crystal & space group & case & theory & result \\
\hline
Y4SnPTe2 & Cmmm & P2/m order with 62% unlike pairs & DFT-HSE06 & near-Fermi-level density of states (DOS, window half-width ≈ 0.4 eV) 0.292 states/eV per atom \\
AgInIrMg & F-43m & - & DFT (LDA) & near-Fermi-level density of states (DOS, window half-width ≈ 0.4 eV) 0.399 states/eV per atom \\
Fe2GeSbZr2 & I-42d & alternating spin-up and spin-down (001) planes & v2-sregTM & near-Fermi-level density of states (DOS, window half-width ≈ 0.4 eV) 0.731 states/eV per atom; largest on-site spin moment 1.597 Bohr magnetons \\
S4Se4TaW3 & Imm2 & - & GFN1-xTB (tight binding) & near-Fermi-level density of states (DOS, window half-width ≈ 0.4 eV) 0.443 states/eV per atom \\
Ti3W3Al2C4 & P3m1 & -1.6% uniaxial strain along [0001] & DFT (LDA) & near-Fermi-level density of states (DOS, window half-width ≈ 0.4 eV) 0.363 states/eV per atom; energy relative to the unstrained structure 3.076 meV per atom; tension-positive uniaxial stress -5.216 GPa \\
GaO4Ru & P21/c & - & DFT-PBEsol & near-Fermi-level density of states (DOS, window half-width ≈ 0.4 eV) 0.572 states/eV per atom; spin polarization P close to the Fermi level -8.69 %; largest on-site spin moment 0.427 Bohr magnetons \\
ordered Hf0.5Zr1.5PbAs & P-6m2 & - & rev-vdW-DF2 & near-Fermi-level density of states (DOS, window half-width ≈ 0.4 eV) 0.666 states/eV per atom \\
Ca4Hf3O12Ru & P4/mmm & - & DFT-r2SCAN & near-Fermi-level density of states (DOS, window half-width ≈ 0.4 eV) 0.099 states/eV per atom; spin polarization P close to the Fermi level -83.52 %; largest on-site spin moment 1.566 Bohr magnetons \\